DFT results

Crystal, Space group, System, Functional, Result
brownmillerite Sr2Fe2O5, Pbcm, -, r2SCAN, distance from oxygen to the furthest atom in its first coordination sphere 1.955 Å
ordered Ba0.5Sr0.5In2O4, Pm, at p = 12 GPa, r2SCAN, distance from oxygen to the furthest atom in its first coordination sphere 2.252 Å; volume strain ε_V -8.368 %
V4O9, Pnma, +1.5% uniaxial strain along [010], r2SCAN, distance from oxygen to the furthest atom in its first coordination sphere 2.000 Å; avg. transverse strain ε_T -0.777 %
orthorhombic lanthanum titanium trioxide, Pnma, +0.8% uniaxial strain parallel to [001], r2SCAN, distance from oxygen to the furthest atom in its first coordination sphere 2.022 Å; avg. transverse strain ε_T -0.315 %
Nb12O29, C2/m, -0.8% biaxial strain in the (100) plane, r2SCAN, distance from oxygen to the furthest atom in its first coordination sphere 2.364 Å; out-of-plane strain ε_⊥ for the (100) orientation 0.778 %
CdSbO2F, P21/m, -1% uniaxial strain along [010], HSE06+D3, distance from oxygen to the furthest atom in its first coordination sphere 2.115 Å; avg. transverse strain ε_T 0.561 %
CaZn2O3, Immm, at p = 20 GPa, HSE06, distance from oxygen to the furthest atom in its first coordination sphere 2.035 Å; volume strain ε_V -11.27 %
C22H18N4O6S2, P21/c, +1% uniaxial strain along [100], HSE06+D3, distance from oxygen to the furthest atom in its first coordination sphere 1.228 Å
La2WO6, Pmn21, -2.25% biaxial strain in the (001) plane, r2SCAN, distance from oxygen to the furthest atom in its first coordination sphere 2.625 Å; out-of-plane strain ε_⊥ for the (001) orientation 2.211 %
MgGa2O4, Pnma, -, r2SCAN, distance from oxygen to the furthest atom in its first coordination sphere 2.321 Å
post-perovskite magnesium metagermanate, Cmcm, at p = 4 GPa, HSE06, distance from oxygen to the furthest atom in its first coordination sphere 2.019 Å; volume strain ε_V -1.995 %
H2V2O5, C2/m, "(001) biaxial strain, ε = -2.4%", r2SCAN, distance from oxygen to the furthest atom in its first coordination sphere 1.750 Å; out-of-plane strain ε_⊥ for the (001) orientation 1.337 %
AsOFCl2, P2_1/c, at p = 1 GPa, r2SCAN+D3(BJ), distance from oxygen to the furthest atom in its first coordination sphere 1.619 Å; volume strain ε_V -7.184 %
C10H10O2S2, C2/c, "(010) biaxial strain, ε = +0.75%", HSE06+D3, distance from oxygen to the furthest atom in its first coordination sphere 1.420 Å; out-of-plane strain ε_⊥ for the (010) orientation -0.421 %
PNO2F6, C2/m, at 0.5 GPa, HSE06+D3, distance from oxygen to the furthest atom in its first coordination sphere 1.122 Å; volume strain ε_V -2.553 %
C10H9NO2, P2_1, at p = 4 GPa, r2SCAN+D3(BJ), distance from oxygen to the furthest atom in its first coordination sphere 1.215 Å; volume strain ε_V -16.27 %
M'-LuTaO4, P2/c, -0.75% biaxial strain in the (010) plane, r2SCAN, distance from oxygen to the furthest atom in its first coordination sphere 1.977 Å; out-of-plane strain ε_⊥ for the (010) orientation 0.882 %
PtNO2F6, Cmmm, -, r2SCAN+D3(BJ), distance from oxygen to the furthest atom in its first coordination sphere 1.131 Å
HfSnO4, Pmn2_1, -, r2SCAN, distance from oxygen to the furthest atom in its first coordination sphere 2.086 Å
barium indium oxide, Ima2, "(001) biaxial strain, ε = +1%", r2SCAN, distance from oxygen to the furthest atom in its first coordination sphere 2.348 Å; out-of-plane strain ε_⊥ for the (001) orientation -0.824 %
lanthanum sesquioxide, Pnma, "(100) biaxial strain, ε = -1%", r2SCAN, distance from oxygen to the furthest atom in its first coordination sphere 2.764 Å; out-of-plane strain ε_⊥ for the (100) orientation 0.899 %
LaWO4, C2/c, "(010) biaxial strain, ε = +2%", r2SCAN, distance from oxygen to the furthest atom in its first coordination sphere 2.254 Å; out-of-plane strain ε_⊥ for the (010) orientation -2.258 %
CuGaO2, Pna21, -2.4% uniaxial strain along [001], r2SCAN, distance from oxygen to the furthest atom in its first coordination sphere 2.202 Å; avg. transverse strain ε_T 1.051 %
C7H10O5, P21, at 3 GPa, r2SCAN+D3(BJ), distance from oxygen to the furthest atom in its first coordination sphere 1.472 Å; volume strain ε_V -12.98 %